- ditantalum pentoxide (No. 62), Zr-for-Ta substitution (Zr_Ta): r2SCAN, against HSE06's band edges defect acceptor level above the valence band edge 1.06 eV, deepest defect energy level (above the VBM or below the CBM, whichever is closer) 1.06 eV
- YAgBr2Cl2 (No. 65), Ca-for-Y substitution (Ca_Y): r2SCAN, against HSE06's band edges defect acceptor level above the valence band edge 0.93 eV, deepest defect energy level (above the VBM or below the CBM, whichever is closer) 0.93 eV, peak emission energy Eem of the defect 2.19 eV, defect capture barrier Eb (classical) 1.89 eV